Simulation summary

BaSiCO (space group P3m1); DFT (PBEsol); density 4.315 g/cm³; mean distance to the nearest neighbour 2.046 Å; lattice constant a 3.682 Å; lattice constant c 6.339 Å; mean distance from the Ba site to its 4 nearest neighbours 2.585 Å
GaNO4 (space group P3_121); DFT (LDA); density 4.256 g/cm³; mean distance to the nearest neighbour 1.447 Å; lattice constant a 4.342 Å; lattice constant c 10.59 Å; mean distance from the N site to its 4 nearest neighbours 1.367 Å
Pd3Ru2NiSi3 (space group Pm); DFT (PBEsol); density 9.255 g/cm³; mean distance to the nearest neighbour 2.347 Å; lattice constant a 6.077 Å; lattice constant b 3.708 Å; lattice constant c 6.092 Å; β of the conventional cell 119.8 °
L10 GaMn (space group P4/mmm); DFT (PBEsol) (remark: not the ground state); density 8.114 g/cm³; mean distance to the nearest neighbour 2.567 Å; lattice constant a 2.780 Å; lattice constant c 3.300 Å; mean distance from the Ga site to its 12 nearest neighbours 2.638 Å